First-principles data

crystal	symmetry	system	method	remark	result
Zr2TaS6	C2/m	sheet, 2 layers	r2SCAN+D3(BJ)	-	nearest-neighbor distance averaged over all atoms 2.503 Å; out-of-plane distance between the outermost atoms 8.893 Å; average layer-to-layer distance 5.891 Å
YSc4Hf	Amm2	(110) surface, 8.3 Å film	PBEsol	-	nearest-neighbor distance averaged over all atoms 3.042 Å; z<sub>max</sub> − z<sub>min</sub> of the slab's atomic positions 6.931 Å; smallest interatomic separation 2.899 Å
monoclinic HfPtSe<sub>2</sub>Te<sub>2</sub>	Cm	freestanding sheet, layer count 1	r2SCAN+D3(BJ)	-	nearest-neighbor distance averaged over all atoms 2.606 Å; out-of-plane distance between the outermost atoms 3.392 Å; lattice constant a 3.832 Å; b lattice parameter 6.425 Å
orthorhombic MoCo<sub>3</sub>(100) surface	Pmmn	film 6.0 angstroms in thickness	r2SCAN	doubtful	nearest-neighbor distance averaged over all atoms 2.465 Å; z<sub>max</sub> − z<sub>min</sub> of the slab's atomic positions 4.063 Å; smallest interatomic separation 2.452 Å